Compound & Symmetry & Method & Result \\
\hline
cotunnite-type strontium hydride & - & r²SCAN & electrons per atom (filled shells, H 1s) 1.6; band centre from the valence band top (filled shells, H 1s) -1.15 eV \\
Sr2PdAs2 & C2/m, monoclinic & r²SCAN+rVV10 & mean Bader basin volume (Sr) 19.7 Å³; mean Bader basin volume (Pd) 24.7 Å³; mean Bader basin volume (As) 31.7 Å³ \\